HSE06 gives trigonal CrV3Se8 (space group P-3m1) (remark: doubtful: it includes the strain energy of another functional's geometry) a mixing energy relative to VSe2 and CrSe2 in the P-3m1 structure of -6.017 meV per atom.